compound & functional & closest Mo(ads)–Si(surf) contact [angstrom] & nearest-neighbor distance from adsorbate Mo to surface Mo [angstrom] & closest N(ads)–Si(surf) contact [angstrom] & Mo–C bond length in the adsorbate [angstrom] & intramolecular C–C bond length of the adsorbed species [angstrom] & Mo–N bond length in the adsorbate [angstrom] \\
\hline
Mo(CH3C(CH2)(CH3)N) adsorbed on Si-terminated hexagonal MoSi2(10-11) & rev-vdW-DF2 & 2.40 & 2.63 & 1.80 & 2.17 & 1.53 & 2.31 \\